Calculated properties

[PBE+D3] 1H-AlCaSi, (11-20) slab, 10.5 Å thick (remark: doubtful: it includes the strain energy of another functional's geometry): surface formation energy = 1.19 J/m²
[DFT-PBE] Ge2MoSi2W in P4mm, (110) slab, 4.6 Å thick: surface formation energy = 1.81 J/m²
[DFT (LDA)] Ti2GeSi3 in C2, (100) surface, 4.2 Å film (remark: doubtful: it includes the strain energy of another functional's geometry): surface formation energy = 1.80 J/m²
[WC] In in I4/mmm, (001) surface, 13.6 Å film: surface formation energy = 0.49 J/m² [measured: In (I4/mmm): mean surface energy 0.63 J/m² (generally measured just below the melting point)]
[PET-OMat-S (machine-learned potential)] wurtzite AlP in P6_3mc, (11-20) slab, 13.5 Å thick: surface formation energy = 0.80 J/m²
[PBE+D4] BrCa2N in R-3m, (11-20) slab, 7.3 Å thick (remark: doubtful: it includes the strain energy of another functional's geometry): surface formation energy = 0.85 J/m²
[PET-OMat-S (machine-learned potential)] Bi2GeSe2Te2 in R-3m, (10-11) slab, 10.7 Å thick: surface formation energy = 0.12 J/m²
[DFT-PBEsol] AlN2Y in P3m1, (11-20) slab, 6.9 Å thick: surface formation energy = 0.89 J/m²